Nb2SSeTe2 [P3m1], P3m1 order with 4% unlike pairs by vdW-DF3-opt1 (remark: doubtful: it includes the strain energy of another functional's geometry) → energy relative to the P3m1 order with 8% unlike pairs 12.97 meV/atom